At the r²SCAN+rVV10 level, Ta substituting for Ag in chalcopyrite AgGaSe2 in I-42d (1 in 10) shows a calculated largest energy gap near the Fermi level of 0.791 eV and a calculated gap between the highest occupied and lowest unoccupied levels of 0.000 eV. In experiments on undoped AgGaSe2 (chalcopyrite, I-42d), the band gap is 1.8 eV (298 K).